Simulation summary

Au3Cd (space group Pm-3m) by r²SCAN+rVV10+SOC => average DOS within approximately ±0.2 eV of the Fermi level 0.307 states/eV per atom
Ca2Mg3Pd2 (space group C2/m), +2% biaxial strain in the (001) plane, other dimensions held by r²SCAN+rVV10 => average DOS within approximately ±0.2 eV of the Fermi level 0.493 states/eV per atom, ΔE vs. the undeformed cell 6.052 meV per atom, average in-plane stress (σxx + σyy)/2 (tensile > 0) 2.026 GPa